With B2GP-PLYP-D3(BJ)//ωB97X-D3(BJ), we obtain for the gas-phase dissociation NbF4(OiPr) → NbF3(OiPr) + F (remark: not checked against measurements) a bond dissociation energy at 0 K of 5.44 eV.

With r²SCAN+rVV10, we obtain for a surface O atom (bonded to 2 Ga, and to Sn of the adsorbate; 1.7 Å below the adsorbate-free surface's top heavy atom; one of 2 alike) beside the adsorbed product of the step O-H* + O-Sn(NMe2)3* → (O)2Sn(NMe2)2* + HNMe2 (earlier: Sn(NMe2)4 binds at O-H and loses NMe2 as HNMe2) on OH-terminated β-Ga2O3(010) with 5.8 terminal and 5.8 bridging hydroxyls per nm² (adsorbed at an areal density of 0.73/nm²) (remark: the product may have lower forms) a shortest bond length O-Ga of 1.85 Å, a longest bond length O-Ga of 1.89 Å and a bond length O-Sn (to the adsorbate) of 2.20 Å.

Calculations on the gas-phase ligand exchange InCl3 + GeH4 → InHCl2 + GeH3Cl with PBE0-D3(BJ)//ωB97X-D3(BJ) (remark: not checked against measurements) yield an activation enthalpy at 298 K (from separated reactants, singlet path) of 73.1 kJ/mol.

Calculations on a recoiling O atom in Si2N2O (Si2N2O-type structure (a > b > c), 2 Si neighbours, 200 atoms, 0 K, knock-on launched ≈3° from [010], 74° off the nearest bonded-neighbour direction, 1.6 Å impact parameter with the Si atom 0.4 Å ahead, single 18.8 eV recoil) with r²SCAN molecular dynamics yield a distance of the struck atom from its site (at 28.3 fs) of 2.97 Å, a distance of the struck atom from its site (at 41.78 fs) of 3.79 Å, a distance of the struck atom from its site (at 63.41 fs) of 4.77 Å, a distance of the struck atom from its site (at 94.25 fs) of 5.52 Å, a distance of the struck atom from its site (at 141.12 fs) of 5.63 Å and a distance of the struck atom from its site (at 209.39 fs) of 5.12 Å.

With r²SCAN+rVV10, we obtain for a bilayer of BiTeI (I-Bi-Te from the bottom) on BiTeI (Te-Bi-I from the bottom) sliding from AbC AcB to AbC BaC stacking (sites lettered from the bottom, anions in capitals) (remark: this method missed its lab check) a width of a shear domain wall (Frenkel-Kontorova model) of 3.33 nm.

Calculations on the 11 O atoms (those within 4 Å of the defect) at an O vacancy (charge +2; the missing O was bonded to 1 In and 3 Zn; nearest metals Zn at 1.6 Å, Zn at 2.2 Å, Zn at 2.2 Å, In at 3.2 Å and In at 3.3 Å) in amorphous In-Zn oxide (In:Zn = 1:2) with r2SCAN (remark: not checked against measurements; a learned potential made the glass; includes a lasting rearrangement of the glass; without the cell's charged background, about 0.2 eV higher per unit of positive charge) yield a mean initial-state O 1s binding-energy shift (relative to the same atoms without the defect) of 0.04 eV.

Calculations on zinc blende BeO doped with 16.7% Mg on the cation sites (fully relaxed, single Be40Mg8O48 SQS) with r2SCAN (remark: not checked against measurements) yield an energy relative to the wurtzite phase of 33.2 meV per formula unit.

Calculations on gaseous ScH(iPr)2 (name: hydridodiisopropylscandium) with G0W0@ωB97X-D3(BJ)//ωB97X-D3(BJ) (remark: not checked against measurements) yield a binding energy of occupied level 1 (counted from the highest, with levels of like energy grouped) of 7.8 eV, a binding energy of occupied level 2 (counted from the highest, with levels of like energy grouped) of 7.9 eV, a binding energy of occupied level 3 (counted from the highest, with levels of like energy grouped) of 8.8 eV, a binding energy of occupied level 4 (counted from the highest, with levels of like energy grouped) of 12.3 eV, a binding energy of occupied level 5 (counted from the highest, with levels of like energy grouped) of 12.4 eV and a binding energy of occupied level 6 (counted from the highest, with levels of like energy grouped) of 14.0 eV.

With PBEsol, we obtain for a pair made of a hydrogen interstitial defect and a titanium vacancy defect in TiSi2 (Cmcm) (remark: not checked against measurements) a formation energy relative to that of H's most stable site (extreme Ti-rich limit, where a native defect costs no energy) of 2.94 eV, a formation energy relative to that of H's most stable site (extreme Si-rich limit, where a native defect costs no energy) of 0.00 eV and a formation energy relative to that of H's most stable site (chemical potentials midway between their two extremes) of 1.05 eV.

Calculations on Cu deposited on Cu(111) by thermal ALD, [Cu(iPr-amd)]2 dose followed by B2H6 dose (doses: 10 Pa for 2 s then 100 Pa for 10 s, with 5 s purges, iPr-amd: N,N'-diisopropylacetamidinate) with a mean-field microkinetic model on r²SCAN+rVV10//rev-vdW-DF2 (worse than guessing on published processes) (remark: this model missed its lab check; the precursor already loosens a ligand as it lands; the model has no sink for the precursor's carbon, so any that stays limits growth; unlimited, CVD-like growth from an endless supply of gas, with solid B favoured; not yet steady) yield a net Cu growth per cycle (100 °C) of 15 atoms/nm².

Calculations on the reaction As-Se + HF → As-F + H-Se of one molecule with one As-Se bond in non-crystalline As2Se3 (one bond selected for low E_product, r = 2.43 Å, θ(As–Se–As) = 88°, nearest neighbors of attacked As: 3 Se, of leaving Se: 2 As) with r²SCAN+rVV10 (remark: a learned potential made the glass) yield a calculated gap of the cell at Γ (before the molecule comes) of 1.42 eV, a calculated gap of the cell at Γ (with the molecule beside it, before it reacts) of 1.40 eV and a calculated gap of the cell at Γ (in the product) of 1.40 eV.

With rev-vdW-DF2//r²SCAN+rVV10, we obtain for the etch step (*O)HfF3 + HF(g) + H2O(g) → *OH + HfF4(g) + H2O(g) (HF breaking the last Hf-O back bond, with H2O as the proton's relay; once the site has reacted with 2 HF; Hf in place of the reacting Si atom; the site also has a dative bond to *OH) on (101) surface of α-cristobalite SiO2 with a single-silanol density of 4.9 nm⁻² (in-plane cell area of 1.63 nm²) (remark: r2SCAN+rVV10 missed its lab check on barriers; a barrierless path may exist; a higher saddle may lie on the way; the reference surface relaxed to a lower form; the saddle covers only a later part of the step; the saddle covers only part of the step) a reverse barrier (from the adsorbed products) of 0.46 eV.

With PW6B95-D3(BJ)//ωB97X-D3(BJ), we obtain for the product complex of the gas-phase ligand exchange Ti(CH3)2Br2 + Al(CH3)3 → Ti(CH3)3Br + Al(CH3)2Br (singlet) (remark: not checked against measurements) an enthalpy at 298 K relative to the separated reactants of -52.3 kJ/mol.

With r²SCAN ΔSCF on HSE06 geometries, we obtain for an O atom (bonded to 2 Hf at 1.91 to 1.98 Å with an angle of 119°; 2.3 Å from the defect's centre; 0.2 Å into the amorphous SiO2 from the interface) at interstitial H (charge -1; 2.5 Å into the amorphous SiO2 from the interface) in a stack of a-Hf0.5Zr0.5O2/a-SiO2 stack (remark: atoms' shifts narrowly missed their lab check; one small model of the interface) a core-level O 1s binding-energy shift (relative to the same atom without the defect) of -1.98 eV.

With HSE06 on r²SCAN geometries, we obtain for an O atom (bonded to 3 In and 1 Zn; 3.21 Å from the defect) at an O vacancy holding two H (charge 0; as two H on metals; the missing O was bonded to 4 In; nearest metals In at 2.1 Å, In at 2.3 Å, In at 2.4 Å, In at 2.8 Å and Zn at 3.7 Å) in amorphous In-Zn oxide (In:Zn = 2:1) (remark: such values missed their lab check; a learned potential made the glass; the sign means little, as η is near 1) a quadrupole coupling C_Q of ¹⁷O of 1.63 MHz.

Calculations on Cl_O in a-InGaZnO4 (cooling rate 3 K/ps) (O site with Zn–O bonds of 2.02 and 2.10 Å and In–O bonds of 2.07 and 2.12 Å before substitution) with HSE06 (remark: a learned potential made the glass; not checked against measurements; one site in one model; includes a lasting rearrangement of the glass) yield a Fermi level, counted upwards from the conduction band minimum, at which the ion takes two electrons and parts into a neutral O vacancy and a distant ion (charge +1) of 0.36 eV.